DFT results

PBEsol at r²SCAN's lattice gives a N_i-O_i pair in 4H-SiC in #186 (4H polytype, charge state +1, point group Cs) a ⟨d(N–C)⟩ over 2 C neighbors of the defect N of 1.458 Å and an oxygen–carbon bond distance in the defect center of 1.443 Å.